Crystal, Space group, Case, Functional, ⟨d(Be–O)⟩ over 3 O neighbors of the defect Be [angstrom], Total spin magnetic moment [μB]
beta-Ga2O3, C2/m, "Be on Ga's site next to Sn on Ga's site, charge 0, at a 4-fold site of Ga and a 6-fold site of Ga, Cs symmetry", r2SCAN, 1.642, 0